Task: estimate the LDA result for hexagonal YAu₃B₂ (yttrium gold boride) (P6/mmm) (remark: doubtful: it includes the strain energy of another functional's geometry).
Answer: formation energy from the elements 0.10 eV atom⁻¹

Q: What does r²SCAN give for TiN (P63/mmc)?
A: The formation energy from the elements is -1.86 eV atom⁻¹.
In the lab, TiN (Fm-3m) shows a formation enthalpy of -337.86 kJ/mol (298 K).

Task: estimate the HSE result for tetragonal K₃NaO₂ (potassium sodium oxide) (P-4m2).
Answer: formation energy from the elements -1.00 eV atom⁻¹

Task: estimate the GGA-PBEsol result for orthorhombic Lu₂TiO₅ (lutetium titanium oxide) (Cmcm).
Answer: formation energy from the elements -3.41 eV atom⁻¹

Q: What does GGA-PBEsol give for orthorhombic TbGeBi (Cmcm)?
A: The formation energy from the elements is -0.64 eV atom⁻¹.

Q: What does MACE-MPA-0 (machine-learned potential) give for tetragonal Sc₄CNO₂ (I4/mmm)?
A: The formation energy from the elements is -2.33 eV atom⁻¹.

Q: What does MS-PBEl give for GaBAsSb (P3m1) (remark: doubtful: the cell isn't fully relaxed)?
A: The formation energy from the elements is 0.21 eV atom⁻¹.

Task: estimate the LDA result for hexagonal V-Zn compound VZn₃ (P6₃/mmc) (remark: doubtful: it includes the strain energy of another functional's geometry).
Answer: formation energy from the elements 0.03 eV atom⁻¹

Q: What does optB88-vdW give for Sr4Ir4AlCdSi2 (I4mm) (remark: doubtful: it includes the strain energy of another functional's geometry)?
A: The formation energy from the elements is -0.59 eV atom⁻¹.

Q: What does GAM give for rhombohedral B₇P₂N₃Sb₂ (R3m)?
A: The formation energy from the elements is 0.54 eV atom⁻¹.

Q: What does r²SCAN give for hexagonal Ti₃Rh₃Ni₂B (titanium rhodium nickel boride) (P-62m)?
A: The formation energy from the elements is -0.76 eV atom⁻¹.

Task: estimate the r²SCAN result for hexagonal Ba₃SrGa₄Si₄ (barium strontium gallium silicide) (P-6m2).
Answer: formation energy from the elements -0.55 eV atom⁻¹

Task: estimate the r²SCAN result for monoclinic GeSbF₅ (C2/c).
Answer: formation energy from the elements -2.21 eV atom⁻¹

Q: What does GGA-PBEsol give for tetragonal Ti-Ni-Rh compound Ti₃NiRh₂ (P4/mmm)?
A: The formation energy from the elements is -0.62 eV atom⁻¹.

Q: What does r2SCAN+SOC give for hexagonal Ti-Ag compound TiAg₅ (P-62m)?
A: The formation energy from the elements is 0.09 eV atom⁻¹.

Q: What does GGA-PBEsol give for VTaNb (P3m1)?
A: The formation energy from the elements is 0.07 eV atom⁻¹.

Task: estimate the HSE result for In3AlP3As (Amm2).
Answer: formation energy from the elements -0.42 eV atom⁻¹

Q: What does r2SCAN+D3(BJ) give for BaSrHf3Se8 (Cm)?
A: The formation energy from the elements is -1.77 eV atom⁻¹.

Q: What does r²SCAN give for Ba2AuIn3 (Cm)?
A: The formation energy from the elements is -0.65 eV atom⁻¹.

Task: estimate the MACE-MPA-0 (machine-learned potential) result for tetragonal Ti-W-Pt-Al compound TiW₂Pt₂Al₃ (P4mm).
Answer: formation energy from the elements -0.47 eV atom⁻¹

Task: estimate the LDA result for rhombohedral InGa₄Sb₂As₃ (R3m) (remark: doubtful: it includes the strain energy of another functional's geometry).
Answer: formation energy from the elements -0.17 eV atom⁻¹

Q: What does r²SCAN give for hexagonal Ba-La-Ga compound BaLaGa₄ (P6/mmm)?
A: The formation energy from the elements is -0.70 eV atom⁻¹.

Task: estimate the vdW-DF3-opt2 result for tetragonal Ba-Ag-Ga compound BaAgGa₆ (P4/mmm).
Answer: formation energy from the elements -0.32 eV atom⁻¹

Q: What does optB86b-vdW give for ZrNb4VN6 (R3) (remark: doubtful: it includes the strain energy of another functional's geometry)?
A: The formation energy from the elements is -1.43 eV atom⁻¹.